DFT results

When C12H10Cl2ZnN2O4 (P-1, #2) is calculated with DFT (r2SCAN) (remark: doubtful: it includes the strain energy of another functional's geometry), the ΔEf is -0.5 eV atom⁻¹.

When Sn3PtS7Te (R3m, #160) is calculated with HLE17, the hole conductivity effective mass (directional harmonic mean) is 0.997 mₑ.

We ran DFT (r2SCAN) on a nanosheet of HfSn2S6 and found that its hole conductivity effective mass (directional harmonic mean) is 0.398 mₑ.

When Cs2CdTe2 (Ibam, #72) is calculated with SevenNet-0+D3(BJ) (machine-learned potential), the bulk modulus B0 is 13 GPa.

We ran DFT (r2SCAN) on Au7Li (I4/mmm, #139) (at the lattice parameters of Au7Cu) and found that its average nearest-neighbor distance is 2.842 Å and its mean distance between the lithium site and the 12 closest atoms is 2.846 Å.

We ran hybrid DFT (HSE06) on Lu2O (P-3m1, #164) and found that its theoretical electronic band gap is 0.0 eV.

When C10H6F2N4 (P-1, #2) is calculated with HSE06+D3, the theoretical electronic band gap is 2.5 eV.

We ran PET-OMat-S (machine-learned potential) on Ta4Re (I4/m) and found that its shear modulus (VRH average) is 73.29 GPa, its polycrystalline Young's modulus (Hill) is 197.4 GPa, its C11 is 297.8 GPa, its C12 is 162.5 GPa, its C13 is 171.2 GPa and its C33 is 329.6 GPa.

We ran DFT (r2SCAN) on Co2Cu7 (P-31m) and found that its bulk modulus B0 is 171 GPa.

When MgCdZn4O6 (P3m1) is calculated with SCAN, the hole conductivity effective mass (directional harmonic mean) is 0.790 mₑ.

We ran PET-OMat-S (machine-learned potential) on ScAuSnS3 (Cmcm, #63) and found that its lowest optical-branch frequency at the BZ center (negative for an imaginary mode) is 22.43 cm-1.

We ran MACE-MPA-0 (machine-learned potential) on InAuSn (I4/mmm) and found that its ΔEf is -0.1 eV atom⁻¹.

We ran rVV10 on C2As2F12N2Te4 (P2_1/c, #14) (under 4 GPa) and found that its theoretical min. direct gap is 1.185 eV.

We ran HISS on ScSb (P63/mmc) (started as wurtzite) and found that its density of electronic states g(E) within roughly 0.2 eV on either side of the Fermi level is 0.054 states/eV per atom, its shear modulus (VRH average) is 14.00 GPa, its polycrystalline Young's modulus (Hill) is 38.75 GPa, its ΔE relative to the B1 phase is 213.1 meV per atom and its polycrystalline Poisson's ratio ν (Hill average) is 0.384.

When LiNGeO (R-3, #148) is calculated with PBE0, the theoretical min. direct gap is 3.664 eV.

We ran r²SCAN+rVV10 on SnTaSe4 (C2/m) and found that its atomic volume is 25 Å³ per atom.

When Si2CGe (C2/m, #12) is calculated with DFT (LDA), the mean magnitude of the group velocity on the Fermi surface is 7.174 10⁵ m/s.

When SnGeS2Se2 (Cm, #8) (biaxial ε∥ = -1%, (100) plane) is calculated with rev-vdW-DF2, the atomic volume is 23 Å³ per atom.

When FeIr2Ge (Fm-3m, #225) is calculated with LDA (VWN), the theoretical electronic band gap is 0.0 eV.

When CmS2 (P21/m) (+1.6% uniaxial strain along [001]) is calculated with DFT-PBEsol, the magnetic moment per atom is 0.0 μ_B/atom.

We ran r²SCAN+SOC on TiMo (Fd-3m, #227) and found that its density of electronic states g(E) within roughly 0.2 eV on either side of the Fermi level is 1.509 states/eV per atom.

We ran vdW-DF-C09 on Ba4Sr3MgGe4 (Pm, #6) (biaxial ε∥ = +2.25%, (001) plane) and found that its theoretical min. direct gap is 0.187 eV.

When rutile SnO2 (P4_2/mnm, #136) is calculated with DFT-PBEsol, the hole conductivity effective mass (directional harmonic mean) is 1.390 mₑ.

When SbVO4 (I41/a) is calculated with PET-OMAD-S+D3(BJ) (machine-learned potential), the atomic volume is 12 Å³ per atom.

We ran DFT-PBEsol on RbAlSe2O8 (P-3m1, #164) (under 8 GPa) and found that its electron effective mass is 0.50 mₑ.

When BaSrScFeO6 (F-43m, #216) is calculated with TM (remark: doubtful: the gap is so narrow that the bands may be inverted), the hole conductivity effective mass (directional harmonic mean) is 1.230 mₑ.

When Rb2ZnSnTe4 (I-42m, #121) (-0.5% strain applied along the [001] axis) is calculated with hybrid DFT (HSE06), the atomic volume is 36 Å³ per atom.

We ran DFT (LDA) on SnHBr3 (P63) and found that its hole conductivity effective mass (directional harmonic mean) is 2.511 mₑ.

When In3Al2N3Sb2 (Imm2) is calculated with PET-OMat-S (machine-learned potential), the ΔEf is 0.0 eV atom⁻¹.

When Be5Fe (F-43m, #216) (antiferromagnetic order between adjacent (111) planes) is calculated with DFT-PBEsol, the density of electronic states g(E) within roughly 0.4 eV on either side of the Fermi level is 0.619 states/eV per atom, the maximum local spin moment is 1.150 Bohr magnetons and the ΔE relative to the FM-initialized calculation is 41.68 meV per Fe atom.

When IrNi3Ag4 (R3m) is calculated with PET-OMat-S (machine-learned potential), the C44 is 36.00 GPa, the polycrystalline Poisson's ratio ν (Hill average) is 0.347, the vL (polycrystal) is 4.315 km/s, the S-wave velocity of the polycrystalline material is 2.087 km/s and the Debye temperature from elastic constants is 285.1 K.

When CdZrCu4 (F-43m, #216) is calculated with PET-OMAD-S (machine-learned potential), the atomic volume is 14 Å³ per atom.